DFT results

hydrogen interstitial defect in a-In-Zn-O, In/Zn = 2/1
functional: r2SCAN + transition-state theory
remark: a learned potential made the glass; the activation energy is too high, to judge by measurements
standard deviation over samples of Ea for defect diffusion, charge state +1, T from 100 to 400 °C: 0.20 eV